Computed values

We ran DD-PBE0 on diffusion of the interstitial H along the Σ5 (001) twist grain boundary in diamond-cubic Si (q = 0 e) (remark: not checked against measurements) and found that its segregation energy from the same defect in bulk Si (negative if bound) is -0.66 eV.